First-principles data

Crystal & Symmetry & Case & Functional & Result \\
\hline
Rb2TeO3 & P321 & -0.75% biaxial strain in the (0001) plane & HSE06 & min. optical phonon freq. at Γ (imag. as negative) 55.09 cm^-1 \\
CaAg3Ga2 intermetallic & No. 65 & (001) plane strained biaxially by -2% & r2SCAN & min. optical phonon freq. at Γ (imag. as negative) 51.05 cm^-1 \\
Zr2Si2TeSe & No. 99 & (110) plane strained biaxially by +1% & r2SCAN & min. optical phonon freq. at Γ (imag. as negative) 80.54 cm^-1 \\
ScAg2Si2 (scandium silver silicide) & No. 139 & in the EuAg2Si2 lattice & r2SCAN & min. optical phonon freq. at Γ (imag. as negative) 52.24 cm^-1 \\
Ni2B (nickel boride) & No. 140 & - & PET-MAD-S 1.6 (machine-learned potential) & min. optical phonon freq. at Γ (imag. as negative) 127.8 cm^-1 \\
Sc2NiSb & Amm2 & - & r2SCAN & min. optical phonon freq. at Γ (imag. as negative) 92.61 cm^-1 \\
BaMgAl3 intermetallic & No. 119 & uniaxially strained by +2% along [100] & PBEsol & min. optical phonon freq. at Γ (imag. as negative) 105.2 cm^-1 \\
Cs3SbTe3 & No. 160 & - & MACE-MPA-0 (machine-learned potential) & min. optical phonon freq. at Γ (imag. as negative) 28.86 cm^-1 \\
YPt3P (yttrium platinum phosphide) & No. 99 & - & PET-MAD-S 1.6 (machine-learned potential) & min. optical phonon freq. at Γ (imag. as negative) 71.67 cm^-1 \\
Na2LiRhCl6 & R3 & - & vdW-DF & min. optical phonon freq. at Γ (imag. as negative) 66.78 cm^-1 \\
LiCd2GaS4 (lithium cadmium gallium sulfide) & No. 121 & (001) plane strained biaxially by -3% & HSE03 & min. optical phonon freq. at Γ (imag. as negative) 69.14 cm^-1 \\
Ga3Al2N4P & No. 160 & (10-10) plane strained biaxially by -1% & PBEsol & min. optical phonon freq. at Γ (imag. as negative) 61.69 cm^-1 \\
Fr2NaGaCl5F & No. 107 & +3.6% [110]/[001] shear strain & PBEsol & min. optical phonon freq. at Γ (imag. as negative) 22.75 cm^-1; one-third of the trace of the high-frequency dielectric tensor 3.075; mean long-wavelength refractive index 1.754 \\
Ga3AlP3Sb & No. 38 & - & PBEsol & min. optical phonon freq. at Γ (imag. as negative) 47.45 cm^-1 \\
Y2GaAlC (yttrium gallium aluminum carbide) & No. 123 & - & PBEsol & min. optical phonon freq. at Γ (imag. as negative) 50.19 cm^-1 \\
L12 Pt3Ag & - & (001) plane strained biaxially by +2.4% & vdW-DF3-opt2 & min. optical phonon freq. at Γ (imag. as negative) 101.4 cm^-1 \\